With r2SCAN, we obtain for GeSi7 [P-43m] an average sound velocity vm of 5.46 km/s, a longitudinal sound velocity along the fastest direction of 8.57 km/s, a lowest elastic wave velocity along any direction of 4.35 km/s, an acoustic impedance Z (polycrystal) of 22.4 MRayl and a Cahill's glass limit of the phonon thermal conductivity at 300 K of 1.09 W/m·K.

With r²SCAN+rVV10, we obtain for CuScSe2 [C2/m, monoclinic] an average sound velocity vm of 2.81 km/s, a longitudinal sound velocity along the fastest direction of 5.01 km/s, a lowest elastic wave velocity along any direction of 2.12 km/s, an acoustic impedance Z (polycrystal) of 24.8 MRayl and a Cahill's glass limit of the phonon thermal conductivity at 300 K of 0.67 W/m·K.